[HSE06] Co3Si(001) [Cmcm, #63], film thickness 3.6 Å (remark: doubtful: it includes the strain energy of another functional's geometry): surface energy = 1.32 J/m²
[r2SCAN+D4] K2MgH3F [Immm], (100) surface, 9.9 Å film: surface energy = 0.44 J/m²